Crystal	Space group	Case	Method	Remark	Calculated band gap of the perfect crystal [eV]
zinc monosulfide	P6_3mc, hexagonal	I1 stacking fault on (0001), periodic images 47 Å apart	HSE06 on r²SCAN geometries	-	3.443
cadmium(II) telluride	F-43m, cubic	(111) ISF, εzz = −3% (z ∥ plane normal), enthalpy at the corresponding fixed σzz, repeat distance 51 Å	HSE06 on r²SCAN geometries	not checked against measurements	1.503